First-principles data

1. AlBN2 in P3m1, trigonal, under 5 GPa pressure: DFT (PBE) (remark: without LO-TO splitting) highest phonon wavenumber at q = 0 (without LO–TO splitting) 1144 cm⁻¹